DFT results

Cu3AsSe2S2 [C2, no. 5] was studied in r²SCAN, where its sunlight absorbed by an opaque piece equals 66 %, its daylight through a 10 nm film equals 48 %, its width of hyperbolic range equals 0.00 eV and its mean interband ε2 from 800 to 2500 nm equals 14.
Sr2AgAuAs2 [P-6m2, no. 187] was studied in r2SCAN+rVV10, where its sunlight absorbed by an opaque piece equals 61 %, its daylight through a 10 nm film equals 28 %, its width of hyperbolic range equals 0.00 eV and its mean interband ε2 from 800 to 2500 nm equals 6.4.
BaZrSe3 (barium zirconium selenide) [C2221, no. 20] was studied in r2SCAN+rVV10, where its sunlight absorbed by an opaque piece equals 71 %, its daylight through a 10 nm film equals 55 %, its width of hyperbolic range equals 0.00 eV and its mean interband ε2 from 800 to 2500 nm equals 5.1.
Ti2WFe5B2 [P4/mbm] was studied in r²SCAN, where its sunlight absorbed by an opaque piece equals 41 %, its daylight through a 10 nm film equals 9 %, its width of hyperbolic range equals 0.00 eV and its mean interband ε2 from 800 to 2500 nm equals 21.